{"compound": "AlSb with 7% AlAs, doped with 10^19.7 cm⁻³ Zn, grown at 900 °C with anion share 0.7", "method": "VASP (PBEsol with hybrid band edges)", "remark": "in holes, at the solubility limit", "doping limit in cm⁻³ (log10)": 19.95}
{"compound": "Ge, doped with 10^20.11 cm⁻³ Ga, grown at 600 °C", "method": "VASP (PBEsol with hybrid band edges)", "remark": "in holes, at the solubility limit", "doping limit in cm⁻³ (log10)": 20.39}
{"compound": "c-BN with 10^18.82 cm⁻³ of Be incorporated during growth (1100 °C, anion share 0.3, 10^−1 bar hydrogen) and a subsequent anneal at 700 °C", "method": "Our DFT code (r²SCAN)", "remark": "hydrogen from H2 or its compound with the anion, whichever gives it the lower chemical potential; in holes, at the solubility limit", "doping limit in cm⁻³ (log10)": 16.86}
{"compound": "SiC (polytype 4H, dopant Al, dopant concentration 10^18.6/cm³, growth temp. 1600 °C, anion share 1)", "method": "HSE06 defect energies in mass action", "remark": "in holes, at the solubility limit", "doping limit in cm⁻³ (log10)": 18.28}
{"compound": "Si:Ga ([Ga] = 10^20.36 cm⁻³) grown at 1200 °C", "method": "VASP (PBEsol with hybrid band edges)", "remark": "in holes, at the solubility limit", "doping limit in cm⁻³ (log10)": 20.04}
{"compound": "10^19.15 cm⁻³ Ga-doped Ge–30 at.% Si grown at a temperature of 700 °C", "method": "VASP (PBEsol with hybrid band edges)", "remark": "in holes, at the solubility limit", "doping limit in cm⁻³ (log10)": 20.19}
{"compound": "SiC (polytype 4H, dopant Al, dopant concentration 10^17.7/cm³, growth temp. 1870 °C, anion share 1)", "method": "Our DFT code (r²SCAN)", "remark": "in holes, at the solubility limit", "doping limit in cm⁻³ (log10)": 20.34}
{"compound": "ZnTe, doped with 10^18 cm⁻³ As and 10^18.5 cm⁻³ Al, grown at 1000 °C with anion share 0.66", "method": "Our DFT code (r²SCAN)", "remark": "in holes, at the solubility limit", "doping limit in cm⁻³ (log10)": 20.04}